DFT results

Within r2SCAN+rVV10, the reaction AlCl3 → AlCl2* + Cl* (dissociative adsorption) on bare wurtzite ZnO(10-10) (1.34 nm² cell) (remark: charges from the smooth valence density) is found to have an effective Bader charge at the TS geometry of the Zn atom taking part in the reaction of 1.23 e, an effective Bader charge at the TS geometry of the O atom taking part in the reaction of -1.41 e, an effective Bader charge at the TS geometry of the Al atom taking part in the reaction of 2.43 e and an effective Bader charge at the TS geometry of the Cl atom taking part in the reaction of -0.66 e.